First-principles data

Compound & Space group & Case & Functional & Remark & Result \\
\hline
cubic Rh & Fm-3m, #225 & bismuth replacing rhodium at the 60-degree (1/2)⟨110⟩ dislocation, 1/2⟨110⟩(111) slip system, dislocation line along ⟨110⟩, one defect every 8.0 Å along the dislocation & DFT (PBEsol) & - & distance from Bi to its nearest atom (in the bulk) 2.71 Å; Löwdin charge of Bi (in the bulk) 0.10 e \\
Bi dissolved interstitially in a-SiCN:H with 39% H & - & in the +3 charge state, mean over the most stable site of each cell & r2SCAN meta-GGA & this method missed its lab check; the glass is a bond-switching model & distance from Bi to its nearest atom 2.14 Å \\